First-principles data

alpha-CrF₄ [P4₂/mnm] | r2SCAN+U+rVV10 | rigidity modulus 26.9 GPa | modulus of elasticity 64.4 GPa | Poisson's ratio (μ) 0.20 | ρ_calc 3.57 g/cc | inverse volume compressibility 22.5 GPa | universal anisotropy index (5G_V/GR + KV/KR − 6) 5.6 [lab value: CrF4 (amorphous): density = 2.89 g/cm³]
Zr₃Pd₂Zn₄ [Cccm] | r2SCAN | reflectance at a wavelength of 450 nm 57 % | reflectance at a wavelength of 550 nm 62 % | reflectance at a wavelength of 633 nm 65 % | reflectance at a wavelength of 650 nm 64 %
Rb₄Tl₃AgCl₈ [R3̄m] | r2SCAN+rVV10 | minimum silver–chlorine bond distance d_min 2.92 angstrom | minimum thallium–chlorine bond distance d_min 3.15 angstrom | minimum rubidium–chlorine bond distance d_min 3.19 angstrom
Y₃Mg₃CuAuAl [P6̄] | r2SCAN | mean Bader charge on yttrium atoms 1.54 e | mean Bader charge on magnesium atoms 1.29 e | mean Bader charge on copper atoms -3.06 e | mean Bader charge on gold atoms -2.90 e | mean Bader charge on aluminum atoms -2.56 e